Computed values

Pb3Hf2ZrO9 (space group No. 123) was studied in DFT-PBE, where its formation energy equals -2.52 eV/atom. Within SevenNet-0 (machine-learned potential), fluorite-type CoSi2 (space group No. 225) (-2% biaxial strain in the (001) plane) is found to have an energy relative to the unstrained cell of 0.940 meV/atom and a mean in-plane stress, positive in tension of -0.656 GPa.